Compound & Space group & Case & Method & Total magnetic moment per cell [Bohr magnetons] & Maximum local spin moment [Bohr magnetons] \\
\hline
hexagonal NiCeAs & P$\bar{6}$m2 & antimony atom occupying an arsenic lattice site, substituted fraction x = 1/8 & TM & 6.142 & 0.642 \\